DFT results

DFT-LDA gives Tm-substituted polar orthorhombic ZrO2 with Tm on 18.8% of cation sites and 4.69% of the O sites vacant to compensate it (fully relaxed, single Zr26Tm6O61 SQS) (remark: not checked against measurements; the polar phase is strongly distorted) an average ion-clamped dielectric constant ε_∞ of 5.24.
PBEsol + a Boltzmann size-effect model predicts that Al3Ni5 (No. 65) (orientation-averaged, single crystal, totally diffuse boundaries (p = 0), setting with a < b) (remark: not checked against measurements; its bulk resistivity comes from a calculation that missed its lab check) has a thin-film resistivity at 295 K and 5 nm thickness of 26.3 uOhm cm, a thin-film resistivity at 295 K and 10 nm thickness of 20.1 uOhm cm, a thin-film resistivity at 295 K and 20 nm thickness of 16.8 uOhm cm and a thin-film resistivity at 295 K and 50 nm thickness of 14.8 uOhm cm.